transition-state theory on PBEsol with r²SCAN+rVV10's prefactor run on isolated Mo adatom on Cu(100) whose top layer contains Ni at a fraction of 1/4 (remark: not checked against measurements; functionals disagree on its spin; the added element's arrangement is assumed) finished: jump rate per path along the easiest diffusion direction at 25 °C = 9.2e-06 s⁻¹, jump rate per path along the easiest diffusion direction at 100 °C = 0.031 s⁻¹, jump rate per path along the easiest diffusion direction at 250 °C = 320 s⁻¹, jump rate per path along the easiest diffusion direction at 400 °C = 53000 s⁻¹
ωB97M-V/SMD//B3LYP-D4 with no outer waters and a literature proton hydration energy run on the aqueous half-reaction [Co(C3H4N2)(H2O)5]³⁺ + e⁻ ⇌ [Co(C3H4N2)(H2O)5]²⁺, ligand, in any protonation state: pyrazole (remark: this method missed its lab check; the method's mean absolute error on like measurements is 0.49 V) finished: standard reduction potential on the SHE scale = 2.63 V
r2SCAN run on Si3Ge (P-4m2) with B on 12.5% of the Ge sites (1.5×10²¹ cm⁻³), ordered alloy, periodic array of neutral dopants, at the undoped r2SCAN lattice, no spin-orbit coupling (remark: not checked against measurements) finished: E_VBM − E_F of the pure host at equal hole concentration with a homogeneous compensating background charge = 0.428 eV
optB88-vdW//rev-vdW-DF2 run on CF3CO adsorbed on the Ir(211) surface (remark: the same calculation in rev-vdW-DF2 missed its lab check) finished: formation energy ΔE_f with respect to gaseous H2O, CH4, HF and H2 = 2.98 eV
HSE06 ΔSCF on r²SCAN+rVV10 geometries run on OH-terminated α-cristobalite SiO2(101) bearing 4.9 single Si–OH groups per square nanometer, N atom (in C6H20InN3; bonded to 2 C and In; accepting an H bond from O) of reacted In(NMe2)3 (turned into C6H20InN3 (with H2 from the slab, on O)), coverage 0.61 per nm² (remark: its lab check passed, but had no case like this; other products may be lower) finished: N 1s binding energy (referenced to the vacuum level of the adsorbate-free surface, calibrated to one measured line) = 404.16 eV
r²SCAN+rVV10//rev-vdW-DF2 run on the reaction OH* → H* + O* on Si-terminated C54-TiSi2(111) (remark: the same calculation in rev-vdW-DF2 missed its lab check) finished: E_a from the adsorbed reactant = 0.72 eV
r²SCAN+rVV10 run on aluminum- and gallium-doped Pca2_1 Hf0.5Zr0.5O2 with the two dopants on 3.12% and 3.12% of the cation sites respectively and 1.56% of the O sites vacant for charge compensation, stress-free, one quasi-random Hf15Zr15AlGaO63 cell (remark: not checked against measurements) finished: arithmetic mean of the Voigt and Reuss bulk moduli = 201 GPa, Hill shear modulus, G_H = 91 GPa
rev-vdW-DF2 run on Al(C2H5)3/Al-terminated RuAl(100) with an O precoverage of 15.8 nm⁻², 1.07 nm² cell (remark: the surface itself rearranges; an adsorbed state may be short-lived; it may split as it lands; may include a further rebuilding of the surface) finished: net Bader charge of the adsorbate = 0.07 e, work function change upon adsorption, ΔΦ = -0.20 eV, highest-frequency harmonic mode of the adsorbate = 3033 1/cm
HSE06 run on H_i near the a-Al2O3/a-InGaZn4O7 interface, 1.1 Å into the amorphous Al2O3 from interface 1, bonded to 1 O at charge +1, bonded to 1 Ga + 1 Zn at charge -1 (remark: one site in one model; shallow levels aren't counted) finished: lowest-formation-energy charge state across the whole amorphous InGaZn4O7 band gap = 1 e
RPBE-D3//r²SCAN+rVV10 run on Hf(NEtMe)4 adsorbed on fluorinated monoclinic HfO2(-111), with 18.3 F per nm², coverage 0.76 per nm², intact (remark: not checked against measurements; the surface is metastable, as it has a lower form; a bond of the surface opens) finished: electronic adsorption energy ΔE_ads, exothermic negative = -2.18 eV
r2SCAN run on cuprostibite (Cu2Sb), r2SCAN structure finished: G/A (ballistic) across (001) = 0.564 ×10¹⁵ S/m², G/A (ballistic) across (100) = 0.690 ×10¹⁵ S/m², G/A (ballistic) across (110) = 0.677 ×10¹⁵ S/m², G/A (ballistic) across (101) = 0.647 ×10¹⁵ S/m², G/A (ballistic) across (111) = 0.652 ×10¹⁵ S/m²
r²SCAN+rVV10 run on 0.5 ML O(3-fold hollow)/Mo(110)-(2×1), surface Mo atom (bonded to 2 O and 10 Mo, and to C of the adsorbate; 1.0 Å below the adsorbate-free surface's top heavy atom) beside reacted HfCp2Me2 (split into C11H13Hf (on O) and CH3 (on Mo)), coverage 0.89 per nm² (remark: other products may be lower) finished: minimum bond distance r_min(Mo–O) = 2.05 Å, Mo-O bond length (max) = 2.20 Å, smallest bond length d(Mo–Mo) = 2.63 Å, largest bond length d(Mo–Mo) = 3.20 Å, substrate–adsorbate bond distance d(Mo–C) = 2.45 Å
LAK on r²SCAN geometries run on amorphous In-Ga-Zn-O (In:Ga:Zn = 1:2:1), O atom (bonded to 1 In and 2 Ga; 3.47 Å from the defect) at an O vacancy (charge 0; the missing O was bonded to 1 In, 2 Ga and 1 Zn; nearest metals Ga at 1.6 Å, In at 1.7 Å, Ga at 2.1 Å, Zn at 2.5 Å and Zn at 3.6 Å) (remark: such values missed their lab check; a learned potential made the glass) finished: ¹⁷O quadrupole coupling constant (C_Q) = 6.12 MHz
r2SCAN run on Al [Fm-3m], cleavage through a sheet of Li on Al sites in the (111) plane, 3.63 Li per nm² or 1 per 4 primitive cells of the plane, neutral cell, cut between atomic planes 2.30 Å apart (remark: not checked against measurements) finished: rigid ΔW_sep per Li atom (doped minus pure crystal) = -0.23 eV, maximum traction under rigid separation = 12.6 GPa, change in peak cohesive stress (σ_max − σ_max,pure)/σ_max,pure = -7.5 %
r2SCAN run on an O vacancy in amorphous InGaZnO4, 168-atom sample no. 7 (remark: a learned potential made the glass; not checked against measurements; corrected for the glass's own relaxation) finished: minimax barrier for long-range diffusion starting at the lowest-energy site, charge state +2 = 1.35 eV
rev-vdW-DF2 run on NH adlayer on the Ni(111) surface, 0.85 nm² cell (remark: not checked against measurements; the surface itself rearranges) finished: mean formation energy per adsorbate at 11.8 per nm², against NH3(g) and H2(g) = 0.34 eV, mean formation energy per adsorbate at 13.0 per nm², against NH3(g) and H2(g) = 0.50 eV, mean formation energy per adsorbate at 14.2 per nm², against NH3(g) and H2(g) = 0.65 eV
r²SCAN+rVV10 run on monolayer MoS2, with one top S in 16 missing, etch step SOCl2(g) → Cl (on 3 Mo) + SOCl (near the surface, with no covalent bond to it) (SOCl2 breaking its S-Cl bond), 1.40 nm² cell (remark: the path was followed in a higher electronic state; charges from the smooth valence density) finished: total Bader charge of the gas-derived atoms in the adsorbed product state = -0.61 e
r²SCAN+rVV10 run on CoAl(001)/PbTiO3(001)/CoAl(001) capacitor (P4mm film, Co-terminated electrodes) under short-circuit boundary conditions, 17 cation planes thick, ending in PbO, CsCl-type CoAl strained to fit the film, abrupt single-domain model, planes counted from the interface that the polarization points away from (remark: not checked against measurements) finished: Bader charge averaged over the cations in cation plane 1 = 1.35 e, Bader charge averaged over the cations in cation plane 2 = 2.30 e, Bader charge averaged over the cations in cation plane 3 = 1.43 e, Bader charge averaged over the cations in cation plane 4 = 2.30 e, Bader charge averaged over the cations in cation plane 5 = 1.43 e, Bader charge averaged over the cations in cation plane 6 = 2.30 e
rev-vdW-DF2//r²SCAN+rVV10 run on Co (0001), bare, inhibitor layer of butanal (bound by butanal → C4H7O* + ½ H2), 1.47 nm² cell (remark: r2SCAN+rVV10 missed its lab check on layers' densities and losses) finished: coverage-dependent reaction energy per added molecule (0 to 0.7 molecules per nm²) = -0.88 eV, coverage-dependent reaction energy per added molecule (0.7 to 1.4 molecules per nm²) = -0.96 eV, coverage-dependent reaction energy per added molecule (1.4 to 2 molecules per nm²) = -0.73 eV, coverage-dependent reaction energy per added molecule (2 to 2.7 molecules per nm²) = -0.92 eV, coverage-dependent reaction energy per added molecule (2.7 to 3.4 molecules per nm²) = -0.90 eV, coverage-dependent reaction energy per added molecule (3.4 to 4.1 molecules per nm²) = -1.09 eV
PBEsol run on tetragonal P42/nmc Hf0.5Zr0.5O2 with Si substituting 6.25% of the cations, clamped to the polar phase's (111) plane at 0% biaxial strain, in its own lowest orientation, one quasi-random Hf15Zr15Si2O64 cell (remark: the same calculation in r2SCAN+rVV10 missed its lab check; the tetragonal cell is distorted, and is tetragonal only on average) finished: energy above the polar Pca2_1 film = -15.0 meV per formula unit
binary-encounter-Bethe (BEB) theory on Hartree-Fock orbitals with an ωB97M-V threshold run on gaseous ZnMe2(PH3), name: dimethyl(phosphine)zinc (remark: not checked against measurements) finished: total electron ionization cross section at 70 eV = 13.9 Å², total electron ionization cross section at 100 eV = 13.4 Å², total electron ionization cross section at 200 eV = 10.7 Å², total electron ionization cross section at 500 eV = 6.42 Å², total electron ionization cross section at 1000 eV = 3.98 Å²
r²SCAN+rVV10 run on ferroelectric Pca2_1 Hf0.5Zr0.5O2(001) film sandwiched between W(110) electrodes under short-circuit conditions, 8 cation planes thick, ordered alloy, bcc W strained to fit the film, abrupt single-domain model, polarization counted from cubic fluorite, with 1/6 O removed for each outermost cation at its top interface, polarized toward the top interface (remark: not checked against measurements) finished: P_z(mid-film structure) − P_z(cubic fluorite) at zero field = 57.5 μC cm⁻², mid-film electric displacement = 57.9 μC cm⁻², out-of-plane strain at the film center relative to bulk with the same in-plane lattice parameters = -0.2 %, average out-of-plane polar displacement of cations relative to anions in the bulk = 0.29 Å
transition-state theory on ωB97M-V//PBE0-D3(BJ) run on gas-phase reaction P(OEt)3 → PH(OEt)2 + MeCHO (remark: not checked against measurements) finished: log10 of the HPL rate constant k∞ in s⁻¹ at 200 °C = -16.4, log10 of the HPL rate constant k∞ in s⁻¹ at 300 °C = -11.2, log10 of the HPL rate constant k∞ in s⁻¹ at 400 °C = -7.6
PBEsol run on CaCu5-type YCu5 [#191] (remark: not checked against measurements) finished: product of bulk resistivity and electron mean free path for current along a, with constant mean free path = 13.3 ×10⁻¹⁶ Ω m², ρ₀λ product along c (constant mean free path approximation) = 6.12 ×10⁻¹⁶ Ω m², ρλ averaged over directions at constant λ = 9.56 ×10⁻¹⁶ Ω m²
HSE06 on r²SCAN geometries run on amorphous In-Ga-Zn oxide (In:Ga:Zn = 2:3:1), In atom (neighbours O at 2.07, 2.10, 2.17, 2.19 and 2.44 Å; nearest metal Ga at 3.13 Å; 2.13 Å from the defect) at an O vacancy (charge +1; the missing O was bonded to 1 In and 2 Ga; nearest metals Ga at 1.8 Å, In at 2.1 Å, Ga at 2.6 Å, Ga at 3.4 Å and Ga at 3.7 Å) (remark: a learned potential made the glass; this form is never the stable one in HSE06) finished: s-orbital spin population in the atom's PAW sphere = 0.060 electrons, l = 1 projected spin population in the atom's PAW augmentation sphere = 0.038 electrons, d component of the site-projected spin magnetisation (PAW sphere) = 0.009 electrons
HSE06 on r²SCAN geometries run on amorphous Ga-Zn oxide (Ga:Zn = 5:1), O atom (neighbours Ga at 1.83 Å (which has 4 O), Ga at 1.88 Å (3 O), Zn at 2.09 Å (4 O); 2.89 Å from the defect) at an O vacancy (charge +1; the missing O was bonded to 3 Ga; nearest metals Ga at 1.6 Å, Ga at 2.3 Å, Ga at 2.5 Å, Ga at 2.9 Å and Ga at 3.3 Å) (remark: not checked against measurements; a learned potential made the glass; it may ionize in a larger cell; this form is never the stable one in HSE06) finished: ¹⁷O Fermi contact term = -67.5 MHz, oxygen-17 principal hyperfine parameter A of smallest magnitude = -56.2 MHz, ¹⁷O hyperfine principal value (intermediate in magnitude) = -56.8 MHz, oxygen-17 principal hyperfine parameter A of largest magnitude = -89.6 MHz
r²SCAN+rVV10//rev-vdW-DF2 run on the reaction CH2CNCH2* → CH2N* + CH2C* on Al/Rh-terminated RhAl(110) (remark: the same calculation in rev-vdW-DF2 missed its lab check) finished: E_a from the adsorbed reactant = 1.13 eV
PBEsol on r²SCAN+rVV10 geometries run on the 180° domain wall on (21-30) in wurtzite Zn0.583Mg0.417O, an IDB* with a kink every 2½ cells, whose step moves those kinks, one random arrangement of 216 sites (remark: not checked against measurements) finished: domain-wall energy = 168 mJ/m²
optB88-vdW//r²SCAN+rVV10 run on disordered RuO2 layer on Ru(0001), with 3.8 OH per nm² (a model of ruthenium's native oxide), acetylacetone (enol) adsorbed, 1.57 nm² cell (remark: not checked against measurements; its electronic state is in doubt; one patch of a glass that a learned potential made) finished: adsorption energy for molecular (undissociated) adsorption, negative if favorable = -1.21 eV
HSE06 run on intralayer C interstitial in free-standing monolayer 1T-SnS2 (remark: a charge is only barely stable) finished: highest accessible stable charge state q = 2 e, q_min (stable charge states) = -1 e
optB88-vdW//rev-vdW-DF2 run on Ru(PF3)(ads) on O-precovered Ru(0001) with an O areal density of 9.8 × 10^14 cm⁻², 1.02 nm² cell (remark: the same calculation in rev-vdW-DF2 missed its lab check on clean surfaces) finished: formation energy relative to Ru(s), HF(g), PH3(g) and H2(g) = -1.15 eV
r²SCAN-D4//ωB97X-D3(BJ) run on gaseous HiPr-amd, name: N,N'-diisopropylacetamidine (remark: this method's mean absolute error is over its lab check's limit) finished: vertical ionisation energy (VIE) = 7.68 eV